Computed values

When ordered Hf₀.₂₅Zr₀.₇₅O₂ (Amm2) ([001]–[010] shear strain: +5.4%) is calculated with PBE0@PBE, the theoretical VBM–CBM gap is 6.90 eV.
When Al3P2As (P3m1) is calculated with DFT (PBE), the directionally averaged hole effective mass (harmonic mean) is 0.380 mₑ, the Hill shear modulus is 43.11 GPa, the Young's modulus (Voigt–Reuss–Hill average) is 109.0 GPa, the single-crystal elastic constant C11 is 140.6 GPa and the single-crystal elastic constant C12 is 52.10 GPa.